DFT results

C16H8Br2P2O2 in P21/c
functional: HSE06+D3
remark: doubtful: the cells may differ in a second way, such as a distortion that only some of them made, so their differences needn't come from the stated change; without LO-TO splitting
highest-frequency Γ mode without LO–TO splitting: 3650 cm^-1

Ba$_2$Ni$_3$O$_5$ in Cmmm
functional: PET-OMat-S (machine-learned potential)
remark: doubtful: it relaxed to a cell whose proportions differ from the given one's by over 8%; without LO-TO splitting
highest-frequency Γ mode without LO–TO splitting: 604 cm^-1

Tl$_2$CdSiS$_4$ in I$\bar{4}$2m
functional: MACE-MPA-0 (machine-learned potential)
remark: without LO-TO splitting
highest-frequency Γ mode without LO–TO splitting: 467 cm^-1

C$_4$H$_5$N$_3$Se in P$\bar{1}$, under 3 GPa pressure
functional: rVV10
remark: without LO-TO splitting
highest-frequency Γ mode without LO–TO splitting: 3153 cm^-1